DFT results

crystal, case, theory, remark, work function after adsorption [eV]
Ru(0001)-(2×2) with 0.25 ML of O in hcp sites, "intact adsorbed B2H6, coverage 0.99 per nm²", r2SCAN on r2SCAN+rVV10 geometries, "at best metastable, as a reacted form is lower", 4.89
bare Ir(111) surface, "reacted AsH3 (split into As (on Ir) and 3 × H (on Ir)), coverage 0.98 per nm²", r2SCAN on r2SCAN+rVV10 geometries, other products may be lower, 5.29